{"compound": "RuNiSi4", "space_group": "Cmmm", "system": "under +3% of biaxial strain in the (110) plane ({100} on the underlying cubic axes)", "method": "PBE", "unit cell dimension a [Å]": 5.285, "cell length b [Å]": 5.655, "unit-cell edge length c [Å]": 5.846}
{"compound": "GeSb2S4", "space_group": "R3m", "system": "As substituting for S (site 3 of 4), 1 in 16", "method": "rev-vdW-DF2", "unit cell dimension a [Å]": 3.863, "unit-cell edge length c [Å]": 37.56, "average distance from the dopant site to its 6 nearest neighbors [Å]": 2.888, "ΔV_atom/V_atom [%]": -0.784}
{"compound": "Ga2 In6 S3 Se5", "space_group": "P3m1", "method": "PBE+D3(BJ)", "unit cell dimension a [Å]": 3.908, "unit-cell edge length c [Å]": 32.49}
{"compound": "In2 N5 Y3", "space_group": "R-3m", "system": "Pb_In defect, sublattice concentration 1/6", "method": "PBE", "unit cell dimension a [Å]": 3.468, "unit-cell edge length c [Å]": 41.16, "average distance from the dopant site to its 6 nearest neighbors [Å]": 2.518, "ΔV_atom/V_atom [%]": 1.875}